Computed values

formula & space group & system & theory & remark & result \\
\hline
HfO$_2$ & Pca2$_1$ & aluminum dopant on a hafnium site, charge 0, spin 1/2, about C1 symmetry, nucleus: O with 1 Al at 1.97 Å and 2 Hf at 2.36 to 2.44 Å, with the most spin & r2SCAN on HSE06 geometries & a lower, rearranged state exists; the electron may be partly the host's own & C$_Q$(¹⁷O) -11.7 MHz; ∫(ρ↑ − ρ↓) dV over the atom's Voronoi cell 0.742 electrons \\
α-Al$_2$O$_3$ & R$\bar{3}$c & aluminum vacancy, charge +3, spin 2, about C1 symmetry, nucleus: O with 1 O at 1.49 Å and 2 Al at 2.08 to 2.15 Å, 2.67 Å from the atom with the most spin & r2SCAN on HSE06 geometries & a lower, rearranged state exists; the state is in doubt; the ground state is unsure & C$_Q$(¹⁷O) -20.0 MHz; ∫(ρ↑ − ρ↓) dV over the atom's Voronoi cell 0.126 electrons \\
beta-Ga2O3 & C2/m & Ti on Ga's site next to a vacancy of Ga, charge 0, spin 1, on the Ga site with 4 O at a mean 1.84 Å and the Ga site with 4 O at a mean 1.84 Å, about C2h symmetry, nucleus: O with 2 Ga at 1.98 Å, with the most spin, mean of 2 alike & r2SCAN on HSE06 geometries & - & C$_Q$(¹⁷O) -14.1 MHz; ∫(ρ↑ − ρ↓) dV over the atom's Voronoi cell 0.901 electrons \\
ZnGaInO$_4$ & P2/m & fluorine–fluorine complex (F$_\text{i}$–F$_\text{i}$), Ga and Zn ordered in rows, charge -1, spin 1/2, about Cs symmetry, nucleus: O with 1 Ga at 1.97 Å and 3 In at 2.15 to 2.24 Å, 2.48 Å from the atom with the most spin, mean of 2 alike & r2SCAN on HSE06 geometries & this charge is never the stable one & C$_Q$(¹⁷O) -1.15 MHz; ∫(ρ↑ − ρ↓) dV over the atom's Voronoi cell 0.044 electrons \\
quartz (SiO$_2$) & P3$_2$21 & hydrogen–nitrogen complex (H$_\text{i}$–N$_\text{O}$), charge +1, spin 1/2, about C1 symmetry, nucleus: O with 2 Si at 1.59 to 1.63 Å, 2.64 Å from the atom with the most spin & r2SCAN on HSE06 geometries & - & C$_Q$(¹⁷O) -4.71 MHz; ∫(ρ↑ − ρ↓) dV over the atom's Voronoi cell 0.043 electrons \\
HfZrO4 & Pc & interstitial O next to interstitial O, polar orthorhombic phase, Hf and Zr in alternate (001) planes, charge +1, spin 1/2, about C1 symmetry, nucleus: O with 1 O at 1.32 Å, 1 Zr at 2.18 Å and 1 Hf at 2.19 Å, part of the defect and with the most spin & r2SCAN on HSE06 geometries & this charge is never the stable one; the sign means little, as η is near 1 & C$_Q$(¹⁷O) 12.0 MHz \\
wurtzite ZnO & P63mc & interstitial N, charge +2, spin 1/2, about Cs symmetry, nucleus: O with 4 Zn at 1.93 to 1.98 Å, 4.17 Å from the atom with the most spin, mean of 2 alike & r2SCAN on HSE06 geometries & this charge is never the stable one; the sign means little, as η is near 1 & C$_Q$(¹⁷O) -0.35 MHz \\
monoclinic ZrO$_2$ & P2$_1$/c & oxygen vacancy, charge +1, spin 1/2, on the O site with 3 Zr at a mean 2.09 Å, about C1 symmetry, nucleus: O with 4 Zr at 2.12 to 2.36 Å, 4.43 Å from the atom with the most spin & r2SCAN on HSE06 geometries & - & C$_Q$(¹⁷O) -0.75 MHz; ∫(ρ↑ − ρ↓) dV over the atom's Voronoi cell 0.060 electrons \\
hafnon (HfSiO$_4$) & - & oxygen divacancy (V$_\text{O}$–V$_\text{O}$), charge -1, spin 1/2, about C1 symmetry, nucleus: O with 1 Si at 1.62 Å and 2 Hf at 2.23 to 2.27 Å, 2.27 Å from the atom with the most spin & r2SCAN on HSE06 geometries & this charge is never the stable one & C$_Q$(¹⁷O) 2.76 MHz; ∫(ρ↑ − ρ↓) dV over the atom's Voronoi cell 0.023 electrons \\